Simulation summary

transition-state theory on rev-vdW-DF2//r2SCAN+rVV10 gives 1,2-ethanedithiol adsorbed on a-Al2O3 (7.2 OH/nm²) (1.11 nm² of surface per supercell) (remark: not checked against measurements; one patch of a glass that a learned potential made; the slab has a lower form) an Arrhenius E_des for intact molecular desorption at 250 °C of 0.88 eV, a log10 k_des (k_des in s⁻¹) for desorption of the intact molecule at 150 °C of 7.5, a log10 k_des (k_des in s⁻¹) for desorption of the intact molecule at 250 °C of 9.5, a log10 k_des (k_des in s⁻¹) for desorption of the intact molecule at 350 °C of 10.9 and a log10 k_des (k_des in s⁻¹) for desorption of the intact molecule at 450 °C of 11.8.
r2SCAN+rVV10 gives a coherently strained Mg film on bare ZrN(100) (coverage of 1 monolayer) a work function Φ of 3.01 eV, a nearest-neighbour distance between first-layer atoms and substrate N atoms of 2.22 Å and a magnitude of the Hirshfeld spin population N↑ − N↓ per atom in the top layer of 0.00 μ_B.
transition-state theory on rev-vdW-DF2//r2SCAN+rVV10 predicts that the reaction SiH3* + H* → SiH2* + H2(g) (elimination from an adsorbed fragment; the group's H leaves with the other site's H) at the two atoms of one dimer (Ge-SiH3 and Ge-H) on otherwise H-covered Ge(001)-2×1 (2.56 nm² cell) (remark: not checked against measurements; a spin crossing wasn't calculated) has a log10 of k in 1/s for the activated step at a temperature of 300 °C of -2.4, a log10 of k in 1/s for the activated step at a temperature of 400 °C of 0.3 and a log10 of k in 1/s for the activated step at a temperature of 500 °C of 2.3.
r2SCAN+rVV10 with HSE06 band edges predicts that Cu_As in As2Se3 (arsenic selenide) (space group C2/m) (4i lattice site, nearest-neighbour shell of 6 Se atoms, mean separation 2.68 Å) (remark: less sure for a partly filled d or f shell; a charge may not be stable; a lower state may be missing; this method missed its lab check) has a (-2/-4) transition level above the valence band of 0.94 eV and a (-2/-4) transition level below the conduction band of 0.12 eV.